Simulation summary

compound & space group & method & formation energy [eV atom⁻¹] \\
\hline
tantalum cadmium bromide (Ta2CdBr6) & C2/m, no. 12 & rev-vdW-DF2 & -0.9 \\